Simulation summary

According to PBEsol+DMFT, Co3Pd intermetallic (P-6m2, no. 187) (on the lattice of Co3Ni) has a largest paramagnetic-state d-shell local moment at long times of 0.775 μ_B, a maximum instantaneous local moment of a d shell of 1.602 μ_B and a quasiparticle mass renormalization of 2.024. According to TASK, AuNa2AsS4 (Pmn21) has a calculated band gap of 1.6 eV. At the vdW-DF-cx level, Hf3Rh5 intermetallic (Pbam, no. 55) shows a D(E) averaged from about 0.4 eV below to about 0.4 eV above E_F of 0.467 states/eV per atom. According to r²SCAN, tungsten vanadium boride (W4VB6) (Cmmm, no. 65) (on the lattice of Ta4VB6) has a mean nearest-neighbor separation of 2.068 Å and a mean distance between the tungsten site and the 7 closest atoms of 2.393 Å. Measurements on unstrained ZnS (2H, P63mc) find a band gap of 3.91 eV (2 K, gap at Gamma). At the DD-r2SCANH level, 2H-zinc(II) sulfide (+1.2% shear strain between [1-100] and [11-20]) shows a calculated E_g (direct) of 3.776 eV. According to HSE, ordered Sr0.5Ca1.5CoAgN (Fmmm, no. 69) has a calculated band gap of 0.0 eV. According to TPSS, Pt2AuSn4 intermetallic (R-3m, no. 166) (+3% biaxial strain in the (0001) plane) has a D(E) averaged from about 0.2 eV below to about 0.2 eV above E_F of 0.347 states/eV per atom. At the PET-MAD-S 1.6 (machine-learned potential) level, CuInBr4 (I-4) (remark: without LO-TO splitting) shows an ω_max(Γ) of 221 1/cm. At the TASK level, chromium palladium oxide (CrPd2O6) (C2/m, no. 12) (spins ferromagnetic) shows a max. atomic spin moment m_s of 2.505 μ_B. At the HSE level, ordered ZrReS0.5Te3.5 (P3m1, no. 156) shows a D(E) averaged from about 0.4 eV below to about 0.4 eV above E_F of 0.385 states/eV per atom. At the rev-vdW-DF2 level, Mo3VS7Te (Pm) shows a ΔH_f of -0.9 eV per atom. At the PET-OMat-S (machine-learned potential) level, Hf4Mo3 intermetallic (C2/m, no. 12) (remark: without LO-TO splitting) shows an ω_max(Γ) of 181 1/cm.